Simulation summary

- gas-phase ion-pair formation e⁻ + GaMe2I → GaMe2⁺ + I⁻ + e⁻: CCSD(T)//ωB97X-D3(BJ) (remark: not checked against measurements) thermochemical threshold Eth(0 K) 6.43 eV